SiGeO4 in Pnc2 | HSE06 | calculated largest energy gap near the Fermi level: 4.837 eV | calculated HOMO-LUMO energy gap ΔE_HL: 4.837 eV
ordered In₀.₅Ga₀.₂₅Al₀.₂₅As in Pmm2 | HSE06@PBE | calculated largest energy gap near the Fermi level: 0.924 eV | calculated HOMO-LUMO energy gap ΔE_HL: 0.924 eV
ordered Ge₀.₅Si₂.₅N₄ in Pm | PBE0@PBE | calculated largest energy gap near the Fermi level: 6.376 eV | calculated HOMO-LUMO energy gap ΔE_HL: 6.376 eV
Cd₃S₂Se in I4̄m2 | LDA | calculated largest energy gap near the Fermi level: 0.605 eV | calculated HOMO-LUMO energy gap ΔE_HL: 0.605 eV